Simulation summary

With r²SCAN+rVV10, we obtain for a sheet of PbAs2Se2Te2 in R-3m (1 layer) an electron affinity (EA) of 4.44 eV. Calculations on the (110) face of hafnium(IV) silicate in I41/amd, #141 (9.3 Å film) with DFT (LDA) (remark: doubtful: it includes the strain energy of another functional's geometry) yield a γ_surf of 1.78 J m⁻². Calculations on Fe2ScIn3S8 in R-3m, #166 with DFT (PBEsol) (remark: doubtful: it includes the strain energy of another functional's geometry) yield an enthalpy of mixing ΔH_mix from the Fd-3m end members FeIn2S4 and FeSc2S4 of 13.60 meV atom⁻¹. With DFT (LDA), we obtain for Ni substituting for Au in Au in Fm-3m (1 in 27) (remark: doubtful: it includes the strain energy of another functional's geometry) a substitution energy E_sub of 0.53 eV. Calculations on an isolated sheet of AuBiAsBr in R3m, #160 (1 layer) with PBE+D3(BJ) (remark: doubtful) yield a workfunction of 5.19 eV. With PET-MAD-S 1.6 (machine-learned potential), we obtain for rock-salt calcium monoselenide an average volume per atom of 26.3 Å³/atom. Calculations on the (111) face of elemental potassium in Im-3m, #229 (7.5 Å film) with SevenNet-l3i5 (machine-learned potential) yield a γ_surf of 0.00 J m⁻². Measurements on K (Im-3m) find a mean surface energy of 0.12 J/m². With DFT (PBEsol), we obtain for the (110) face of zinc-blende aluminium nitride (10.8 Å film) a γ_surf of 2.44 J m⁻². Calculations on neutral Li in an interstitial position (Li_i) in wadsleyite (dimagnesium silicate) in Imma, #74 (28-atom cell) with DFT (PBE) yield a theoretical largest eigenvalue gap in the neighborhood of the Fermi level of 4.781 eV and a theoretical energy gap between occupied and unoccupied states of 0.000 eV. In the lab, undoped Mg2SiO4 (forsterite, Pnma) shows an optical gap of 7.5 eV (single crystal, onset of absorption, possibly excitonic, band gap may be higher, optical transmission). With DFT (PBE), we obtain for the (100) surface of WGeSi in I4mm (6.5 Å film) an electronic density of states near the Fermi level (within about 0.2 eV) of 0.756 states/eV per atom. Calculations on an isolated sheet of 3R-moly disulfide in R3m, #160 (1 layer) with DFT (LDA) yield a cleavage energy of 0.21 J m⁻². With DFT (LDA), we obtain for a (001) film of CoPt (about 9 Å thick ({311} on the underlying cubic axes), with Ni for the outermost Pt) a theoretical E_gap of 0.00 eV. With DFT (PBEsol), we obtain for neutral antisite Ga on the Al sublattice (Ga_Al) (site 1 of 3) in Zn2GaAl3O8 in P1, #1 (28-atom cell) a theoretical largest eigenvalue gap in the neighborhood of the Fermi level of 2.142 eV and a theoretical energy gap between occupied and unoccupied states of 2.142 eV. Calculations on the (010) face of Ge3SSeTe in Cm, #8 (10.0 Å film) with DFT (r2SCAN) yield an ionization potential of 5.14 eV. With DFT (PBE), we obtain for the (11-20) face of Ga2AlAs3 in P3m1, #156 (8.1 Å film) an average distance from each atom to its closest neighbor of 2.472 Å, an extent of the slab's atomic coordinates along the surface normal of 6.641 Å and a shortest interatomic distance of 2.450 Å. With vdW-DF-cx, we obtain for the (110) face of Ru2ZnGe in P4/mmm, #123 (6.3 Å film) an electronic density of states near the Fermi level (within about 0.2 eV) of 1.225 states/eV per atom.